1. Pd₂MnNiO₄ (space group C2/m, No. 12), in the unit cell of Pd₂CoNiO₄: HSE06 computed band gap E_g 0.00 eV
2. pyrophanite (MnTiO₃): HSE06 computed band gap E_g 3.05 eV